First-principles data

Q: What does r²SCAN+rVV10 give for ordered AlSb<sub>0.8</sub>P<sub>0.2</sub> (P-4m2)?
A: The net magnetic moment μ is 0.0 μB per atom.

Q: What does r²SCAN give for Y<sub>3</sub>N (P3m1) (remark: the magnetic order is undecided)?
A: The net magnetic moment μ is 0.3 μB per atom.

Q: What does r²SCAN give for TiTa<sub>2</sub>AgZnSn<sub>2</sub>Ge (P4bm)?
A: The net magnetic moment μ is 0.0 μB per atom.

Task: estimate the r²SCAN result for Cu2Ga3 (P4/mmm).
Answer: net magnetic moment μ 0.0 μB per atom